- BaErCuSe3 (Cmcm, #63), calculated at 300 K: r²SCAN+rVV10 median speed (heat carriers along the best direction) 1.6 km/s, median lifetime (heat carriers along the best direction) 13 ps